Simulation summary

| Formula | Symmetry | Case | Functional | Remark | Highest-frequency Γ mode without LO–TO splitting [cm-1] |
|---|---|---|---|---|---|
| Zn8SeTe7 | P3m1 | -3% biaxial strain in the (10-10) plane, other dimensions held | DFT (PBEsol) | without LO-TO splitting | 241 |
| CdHg2Zn2Se5 | R3m | - | DFT (r2SCAN) | without LO-TO splitting | 229 |
| CaHfF6 | C2/m | - | DFT (PBEsol) | without LO-TO splitting | 631 |
| HgCd4Se2Te3 | R3m | - | DFT (r2SCAN) | without LO-TO splitting | 181 |
| ε1-Cu3Ge | Pmmn | +1.5% biaxial strain in the (001) plane | DFT (r2SCAN) | without LO-TO splitting | 226 |
| BaNiZnF6 | P312 | - | MACE-MPA-0 (machine-learned potential) | without LO-TO splitting | 420 |
| LaZnPO | R-3m | - | DFT (PBEsol) | without LO-TO splitting | 412 |
| SnGe | C2/m | at 2 GPa | DFT (LDA) | without LO-TO splitting | 278 |